Calculated properties

LaPtIn3 (I4mm), +1% biaxial strain in the (001) plane; r²SCAN+D3(BJ)-ATM+SOC; mean density of states in a window of roughly ±0.2 eV centred on E$_F$: 0.462 states/eV per atom; strain energy: 0.307 meV atom⁻¹; average in-plane normal stress (+ tensile, − compressive): 0.141 GPa
La$_2$PdZn (Amm2); rev-vdW-DF2; mean density of states in a window of roughly ±0.2 eV centred on E$_F$: 1.054 states/eV per atom; average electron speed at the Fermi level: 2.382 10⁵ m/s
Ca$_3$GaN$_3$ (P4/mmm); PBEsol; mean density of states in a window of roughly ±0.2 eV centred on E$_F$: 0.228 states/eV per atom; G$_{VRH}$: 45.61 GPa; E$_{Hill}$: 114.6 GPa; C$_{11}$: 143.9 GPa; C$_{12}$: 36.47 GPa; C$_{13}$: 48.05 GPa
ZrAuCu$_4$ (F$\bar{4}$3m); LDA; mean density of states in a window of roughly ±0.2 eV centred on E$_F$: 0.556 states/eV per atom